Within PBE+D3(BJ), Mo2Se3Te (space group P3m1) (P3m1 order with 24% unlike pairs) is found to have a lattice constant a of 3.331 Å, a lattice constant c of 12.96 Å, a density of 7.416 g/cm³ and a mean distance to the nearest neighbour of 2.562 Å.